Computed values

According to rVV10, PtS10Sn2Zr2 (P-3m1, trigonal) (under 1 GPa pressure) has a min. optical phonon freq. at Γ (imag. as negative) of 18.17 cm-1.

According to PET-MAD-S 1.6 (machine-learned potential), GaPtZr (P6_3/mmc, hexagonal) (uniaxial strain ε = +1.5% along [11-20]) has a min. optical phonon freq. at Γ (imag. as negative) of -54.56 cm-1.

According to HSE06, NbSiTi (I4/mmm, tetragonal) (lattice parameters set to HfTiSi values) has a min. optical phonon freq. at Γ (imag. as negative) of 106.3 cm-1.

At the r2SCAN level, InGaAl3N5 (R3m) shows a min. optical phonon freq. at Γ (imag. as negative) of 74.88 cm-1, an orientationally averaged electronic relative permittivity ε_r,∞ of 5.074 and a directionally averaged long-wavelength refractive index of 2.253.

At the PBEsol level, O7Sc2SiSn (Cm, monoclinic) (lattice parameters set to Sc2SnGeO7 values) shows a min. optical phonon freq. at Γ (imag. as negative) of 72.16 cm-1, an orientationally averaged electronic relative permittivity ε_r,∞ of 3.783 and a directionally averaged long-wavelength refractive index of 1.945.

At the rigid-ion Morse (force field) level, Zn4SiGeO8 (F-43m) shows a min. optical phonon freq. at Γ (imag. as negative) of 143.1 cm-1.

According to r2SCAN+D3(BJ), CFO3RbSr (P-6m2, hexagonal) has a min. optical phonon freq. at Γ (imag. as negative) of 93.21 cm-1, an orientationally averaged electronic relative permittivity ε_r,∞ of 2.323, a directionally averaged long-wavelength refractive index of 1.524 and a birefringence (n_e − n_o) of -0.104.

According to PET-OMat-S (machine-learned potential), L21 AlIr2Mn has a min. optical phonon freq. at Γ (imag. as negative) of 149.0 cm-1.

At the r2SCAN level, AlNbO4 (F-43m, cubic) shows a min. optical phonon freq. at Γ (imag. as negative) of 42.87 cm-1.

At the PET-OMat-S (machine-learned potential) level, PtSi2 (Fm-3m, cubic) shows a min. optical phonon freq. at Γ (imag. as negative) of 222.9 cm-1.

According to PBEsol, BiCuOSe (P4/nmm, tetragonal) ((001) biaxial strain, ε = +1.5%) has a min. optical phonon freq. at Γ (imag. as negative) of 45.94 cm-1.

At the r2SCAN level, KBeAs (P-6m2) (on the lattice of KBeP) shows a min. optical phonon freq. at Γ (imag. as negative) of 119.2 cm-1.

According to r2SCAN, CdSe4Zn3 (R3m, rhombohedral) ((11-20)-plane biaxial strain: +2.4%, cell clamped out of plane) has a min. optical phonon freq. at Γ (imag. as negative) of 36.21 cm-1.

At the PBEsol level, HfTiRuPtSb2 (Cc) (+2.4% uniaxial strain along [010], other dimensions held) shows a min. optical phonon freq. at Γ (imag. as negative) of 88.84 cm-1.

According to HSE06+D3(BJ), HfS4Se2Ti2 (P-3m1, trigonal) has a min. optical phonon freq. at Γ (imag. as negative) of 29.35 cm-1.

At the PBEsol level, B2CuLaRu (I-4m2, tetragonal) shows a min. optical phonon freq. at Γ (imag. as negative) of 102.9 cm-1, a phonon-limited basal-plane resistivity at 300 K of 31.57 μΩ·cm, a phonon-induced electrical resistivity in the c direction at 300 K of 17.64 μΩ·cm, an electron-phonon mass enhancement parameter λ of 0.404 and an electron mean free path at 300 K of 5.802 nm.

At the r2SCAN level, IrSiTe (P21/c) shows a min. optical phonon freq. at Γ (imag. as negative) of 93.17 cm-1, an average κ_L at 300 K of 27.04 W/(m K) and a mean phonon thermal conductivity κ_ph at 300 K, excluding phonon-isotope scattering of 28.12 W/(m K).

At the PET-OMAD-S (machine-learned potential) level, CuSnY2 (P4/mmm, tetragonal) shows a min. optical phonon freq. at Γ (imag. as negative) of 23.66 cm-1.

At the PET-OMAD-S (machine-learned potential) level, Ge3La2Pt (Imm2, orthorhombic) shows a min. optical phonon freq. at Γ (imag. as negative) of -42.07 cm-1.

At the PET-MAD-S 1.6 (machine-learned potential) level, BaLu3 (P4/mmm, tetragonal) shows a min. optical phonon freq. at Γ (imag. as negative) of 45.70 cm-1.

At the PBEsol level, Ag2PtZn (P4mm, tetragonal) shows a min. optical phonon freq. at Γ (imag. as negative) of 80.36 cm-1, a phonon-limited basal-plane resistivity at 300 K of 3.974 μΩ·cm, a phonon-induced electrical resistivity in the c direction at 300 K of 3.526 μΩ·cm, an electron-phonon mass enhancement parameter λ of 0.172 and an electron mean free path at 300 K of 28.68 nm.

According to rigid-ion Morse (force field), tetragonal GeO2 (+3.6% shear, axes [001] and [100]) has a min. optical phonon freq. at Γ (imag. as negative) of 210.9 cm-1.

At the HSEsol level, TaPt2Ag (I4/mmm) shows a min. optical phonon freq. at Γ (imag. as negative) of 121.5 cm-1.

According to LDA, AgCuHgS4Sn (I-4, tetragonal) has a min. optical phonon freq. at Γ (imag. as negative) of 34.26 cm-1.